the In4P2AsSb(010) surface [Cm, No. 8] (10.9 Å film) was studied in r²SCAN, where its conduction band minimum below the vacuum level equals 4.12 eV.
Within rev-vdW-DF2, a nanosheet of GeSb2Se4 (remark: doubtful) is found to have a conduction band minimum below the vacuum level of 4.96 eV.
Within GGA-PBEsol, the (010) surface of HfZrO4 [Pc] (5.0 Å film) is found to have a conduction band minimum below the vacuum level of 3.80 eV.
Within HSE06@PBE, the (10-10) surface of wurtzite SiGe [P63mc] (16.9 Å film, hydrogen-capped) is found to have a conduction band minimum below the vacuum level of 3.34 eV.
Within GGA-PBE, the Ag2S(100) surface [Cmcm, No. 63] (9.2 Å film) is found to have a conduction band minimum below the vacuum level of 3.94 eV. Experiment gives Ag2S (P21/c) an electron affinity of 3.66 eV.
Within HSE06@PBE, the HfSiO4(010) surface [Cmmm, No. 65] (9.8 Å film) is found to have a conduction band minimum below the vacuum level of 4.96 eV.
Within r²SCAN+D4, a nanosheet of In3GaSe3S [Cm, No. 8] (1 layer) (remark: doubtful) is found to have a conduction band minimum below the vacuum level of 4.31 eV.
A sheet of TiSn2S6 [C2/m] (1 layer) was studied in PBE+D3(BJ), where its conduction band minimum below the vacuum level equals 5.79 eV.
Within HSE, the YScInN3(010) surface [Imm2, No. 44] (9.5 Å film) is found to have a conduction band minimum below the vacuum level of 2.00 eV.
Within LDA, the NaCl-type SrO(110) surface (9.1 Å film) is found to have a conduction band minimum below the vacuum level of 1.73 eV. In the lab, SrO (Fm-3m) shows an electron affinity of 1 eV.
the Cd2ZnS2Se(010) surface [Imm2, No. 44] (12.1 Å film) was studied in PBEsol+D3(BJ), where its conduction band minimum below the vacuum level equals 4.31 eV.
Ge substituting for Al in a sheet of AlCl3 (12.5% Ge) was studied in GGA-PBE, where its conduction band minimum below the vacuum level equals 6.04 eV.